With BLYP, we obtain for rock-salt InAs (pressure: 4 GPa) a density of states within about 0.2 eV of the Fermi energy of 0.643 states/eV per atom and a Fermi-surface average of vF of 7.652 10⁵ m/s.
With HSE06 hybrid DFT, we obtain for CdRhSi2 (No. 129) (with the lattice vectors of ZnRhSi2) a density of states within about 0.2 eV of the Fermi energy of 0.239 states/eV per atom.
Calculations on CoNi (No. 221) with DFT (PBEsol) yield a density of states within about 0.2 eV of the Fermi energy of 1.786 states/eV per atom, a Fermi-surface average of vF of 2.193 10⁵ m/s, a spin polarisation in the vicinity of the Fermi level of -79.67 %, a maximum local spin moment of 1.656 μ_B and a total-energy difference E − E_P4/mmm of 165.9 meV atom⁻¹. Experiment gives CoNi (Fm-3m) an ordered moment of 1.8 μB (for Co, neutron diffraction).
Calculations on CuPt2AgAl4 (No. 47) with HSE06 hybrid DFT yield a density of states within about 0.2 eV of the Fermi energy of 0.178 states/eV per atom.
Calculations on CdPt2Al (No. 123) (with the lattice vectors of MgPt2Al) with DFT (PBEsol) yield a density of states within about 0.2 eV of the Fermi energy of 0.359 states/eV per atom, a Fermi-surface average of vF of 6.682 10⁵ m/s, a G_Hill of 60.64 GPa, a VRH-averaged elastic modulus E of 166.6 GPa, a second-order elastic constant C11 of 268.5 GPa and a second-order elastic constant C12 of 188.2 GPa.
With vdW-DF-cx, we obtain for Ni5GaSe2 (No. 139) a density of states within about 0.2 eV of the Fermi energy of 0.543 states/eV per atom.
With optPBE-vdW, we obtain for 1T-ZrTe2 (No. 164) (applied [11-20]–[1-100] shear of +3.6%) a density of states within about 0.2 eV of the Fermi energy of 0.303 states/eV per atom, a Fermi-surface average of vF of 4.082 10⁵ m/s, an elastic strain energy of 3.649 meV atom⁻¹ and a shear stress σs of 0.982 GPa.
With LDA (VWN), we obtain for UGe3 (No. 221) a density of states within about 0.2 eV of the Fermi energy of 0.966 states/eV per atom and a Fermi-surface average of vF of 3.406 10⁵ m/s.
Calculations on Ta6V2Pd (Immm) with BEEF-vdW yield a density of states within about 0.2 eV of the Fermi energy of 0.919 states/eV per atom.
Calculations on SnSi5C2 (No. 25) with HSE06 hybrid DFT yield a density of states within about 0.2 eV of the Fermi energy of 0.196 states/eV per atom.
With AM05, we obtain for La3RuSn (No. 221) a density of states within about 0.2 eV of the Fermi energy of 0.594 states/eV per atom.
With r2SCAN meta-GGA, we obtain for 2H-TaS2 (No. 194) a density of states within about 0.2 eV of the Fermi energy of 0.756 states/eV per atom.
With HSE06 hybrid DFT, we obtain for Pt4GeSe5 (No. 166) (remark: doubtful) a density of states within about 0.2 eV of the Fermi energy of 0.407 states/eV per atom.
With DFT-LDA, we obtain for Y2Sb (P4/nmm) a density of states within about 0.2 eV of the Fermi energy of 0.789 states/eV per atom.
With DFT (PBEsol), we obtain for Nb2CoCu (No. 139) (uniaxial strain ε = +1.5% along [110]) a density of states within about 0.2 eV of the Fermi energy of 0.928 states/eV per atom, an elastic strain energy of 2.400 meV atom⁻¹ and a σ (uniaxial, tension positive) of 3.511 GPa.
Calculations on La4NiPt3Sn2 (No. 8) with r2SCAN+rVV10 yield a density of states within about 0.2 eV of the Fermi energy of 0.661 states/eV per atom.